{"formula": "monoclinic ordered Sc0.5Al0.5N", "sg": "C2/m, no. 12", "case": "-1.6% equibiaxial strain in (010)", "xc": "CHGNet 0.3.0 (machine-learned potential)", "energy difference ΔE with respect to the unstrained lattice [meV atom⁻¹]": 6.017, "direction-averaged in-plane stress σip (positive for tension) [GPa]": -5.972}
{"formula": "Fe2Ni4GeSi", "sg": "P4/mmm", "case": "+2% biaxial strain in the (001) plane", "xc": "PET-OMat-S (machine-learned potential)", "energy difference ΔE with respect to the unstrained lattice [meV atom⁻¹]": 3.136, "direction-averaged in-plane stress σip (positive for tension) [GPa]": 2.132}
{"formula": "tetragonal ordered W0.5Mo0.5O3", "sg": "P4cc, no. 103", "case": "-1.5% equibiaxial strain in (100)", "xc": "CHGNet 0.3.0 (machine-learned potential)", "remark": "doubtful", "energy difference ΔE with respect to the unstrained lattice [meV atom⁻¹]": 4.134, "direction-averaged in-plane stress σip (positive for tension) [GPa]": -3.073}
{"formula": "rhombohedral CdCoO2", "sg": "R-3m, no. 166", "case": "+3.6% equibiaxial strain in (0001)", "xc": "PET-OMat-S (machine-learned potential)", "energy difference ΔE with respect to the unstrained lattice [meV atom⁻¹]": 19.43, "direction-averaged in-plane stress σip (positive for tension) [GPa]": 7.322}
{"formula": "Pb3HfNb2O9", "sg": "Cmmm", "case": "-0.5% biaxial strain in the (001) plane", "xc": "PET-OMat-S (machine-learned potential)", "energy difference ΔE with respect to the unstrained lattice [meV atom⁻¹]": 0.767, "direction-averaged in-plane stress σip (positive for tension) [GPa]": -1.775}
{"formula": "cubic Ag2O", "sg": "Pn-3m", "case": "+0.8% biaxial strain in the (001) plane", "xc": "MACE-MPA-0+D3(BJ) (machine-learned potential)", "energy difference ΔE with respect to the unstrained lattice [meV atom⁻¹]": 0.038, "direction-averaged in-plane stress σip (positive for tension) [GPa]": 0.043}
{"formula": "rhombohedral ordered Ge2.5Si0.5N4", "sg": "R-3m, no. 166", "case": "+3% equibiaxial strain in (0001)", "xc": "PET-OMat-S+D3(BJ) (machine-learned potential)", "energy difference ΔE with respect to the unstrained lattice [meV atom⁻¹]": 29.64, "direction-averaged in-plane stress σip (positive for tension) [GPa]": 15.25}
{"formula": "monoclinic SnWO5", "sg": "Pm, no. 6", "case": "+0.75% equibiaxial strain in (001)", "xc": "GGA-PBEsol", "energy difference ΔE with respect to the unstrained lattice [meV atom⁻¹]": 1.035, "direction-averaged in-plane stress σip (positive for tension) [GPa]": 2.025}
{"formula": "HfO2", "sg": "P-3m1", "case": "+1.8% shear strain between [11-20] and [0001]", "xc": "DFT-LDA", "energy difference ΔE with respect to the unstrained lattice [meV atom⁻¹]": 0.024, "stress in shear [GPa]": 0.031}
{"formula": "HfPtSe4", "sg": "C2/m", "case": "-1.6% biaxial strain in the (100) plane", "xc": "r2SCAN+D3(BJ)", "energy difference ΔE with respect to the unstrained lattice [meV atom⁻¹]": 5.096, "direction-averaged in-plane stress σip (positive for tension) [GPa]": -2.119}
{"formula": "rhombohedral CdHgSeTe", "sg": "R3m, no. 160", "case": "uniaxial [0001] strain of +1%, laterally clamped", "xc": "DFT-LDA", "energy difference ΔE with respect to the unstrained lattice [meV atom⁻¹]": 0.764, "uniaxial stress (+ tensile, − compressive) [GPa]": 0.794}
{"formula": "tetradymite-type Sb2SeTe2", "sg": "R-3m, no. 166", "case": "(0001)-plane biaxial strain: +2%, cell clamped out of plane", "xc": "DFT-LDA", "energy difference ΔE with respect to the unstrained lattice [meV atom⁻¹]": 7.875, "direction-averaged in-plane stress σip (positive for tension) [GPa]": 2.073}
{"formula": "trigonal ordered GaP0.5As0.5", "sg": "P3m1, no. 156", "case": "-3% equibiaxial strain in (0001)", "xc": "GGA-PBEsol", "energy difference ΔE with respect to the unstrained lattice [meV atom⁻¹]": 23.94, "direction-averaged in-plane stress σip (positive for tension) [GPa]": -6.135}
{"formula": "rhombohedral SnSi6C7", "sg": "R3m, no. 160", "case": "+3% equibiaxial strain in (0001)", "xc": "PET-OMat-S (machine-learned potential)", "energy difference ΔE with respect to the unstrained lattice [meV atom⁻¹]": 28.27, "direction-averaged in-plane stress σip (positive for tension) [GPa]": 12.59}
{"formula": "tetragonal In4Ga3AlN8", "sg": "P-4, no. 81", "case": "(001)-plane biaxial strain: +3%, cell clamped out of plane", "xc": "GFN1-xTB (tight binding)", "energy difference ΔE with respect to the unstrained lattice [meV atom⁻¹]": 15.09, "direction-averaged in-plane stress σip (positive for tension) [GPa]": 5.110}
{"formula": "monoclinic Fe3CoB4", "sg": "Pm, no. 6", "case": "(001)-plane biaxial strain: -2.25%, cell clamped out of plane", "xc": "GGA-PBE", "remark": "doubtful", "energy difference ΔE with respect to the unstrained lattice [meV atom⁻¹]": 18.21}
{"formula": "orthorhombic CoNiSi2", "sg": "Pmc21, no. 26", "case": "-1.6% equibiaxial strain in (001)", "xc": "PET-OMat-S (machine-learned potential)", "energy difference ΔE with respect to the unstrained lattice [meV atom⁻¹]": 5.168, "direction-averaged in-plane stress σip (positive for tension) [GPa]": -4.442}
{"formula": "orthorhombic ordered Hf0.75Zr0.25O2", "sg": "Pmm2, no. 25", "case": "+1.6% equibiaxial strain in (100)", "xc": "PET-MAD-S 1.6 (machine-learned potential)", "energy difference ΔE with respect to the unstrained lattice [meV atom⁻¹]": 5.318, "direction-averaged in-plane stress σip (positive for tension) [GPa]": 4.523}
{"formula": "orthorhombic ordered Sn0.5Si0.5O2", "sg": "Cmmm, no. 65", "case": "-1.5% equibiaxial strain in (001)", "xc": "GGA-PBE", "energy difference ΔE with respect to the unstrained lattice [meV atom⁻¹]": 6.050, "direction-averaged in-plane stress σip (positive for tension) [GPa]": -6.130}
{"formula": "cubic BaZrO3", "sg": "Pm-3m", "case": "-0.75% biaxial strain in the (001) plane", "xc": "CHGNet 0.3.0+D3(BJ) (machine-learned potential)", "energy difference ΔE with respect to the unstrained lattice [meV atom⁻¹]": 1.739, "direction-averaged in-plane stress σip (positive for tension) [GPa]": -2.529}
{"formula": "rhombohedral ordered Cd0.5Zn0.5Te", "sg": "R3m, no. 160", "case": "under +2.4% shear between [1-100] and [0001]", "xc": "PET-OMat-S (machine-learned potential)", "energy difference ΔE with respect to the unstrained lattice [meV atom⁻¹]": 0.844, "stress in shear [GPa]": 0.345}
{"formula": "InGaNAs", "sg": "P3m1", "case": "+1.2% uniaxial strain along [0001]", "xc": "PET-OMAD-S (machine-learned potential)", "energy difference ΔE with respect to the unstrained lattice [meV atom⁻¹]": 1.377, "uniaxial stress (+ tensile, − compressive) [GPa]": 1.854}
{"formula": "alpha-CsCl", "case": "-1.5% equibiaxial strain in (111)", "xc": "PET-MAD-S 1.6 (machine-learned potential)", "energy difference ΔE with respect to the unstrained lattice [meV atom⁻¹]": 2.312, "direction-averaged in-plane stress σip (positive for tension) [GPa]": -0.612}
{"formula": "orthorhombic NbW3C2N2", "sg": "Pmm2, no. 25", "case": "-2% equibiaxial strain in (001)", "xc": "PET-OMat-S (machine-learned potential)", "energy difference ΔE with respect to the unstrained lattice [meV atom⁻¹]": 22.26, "direction-averaged in-plane stress σip (positive for tension) [GPa]": -17.17}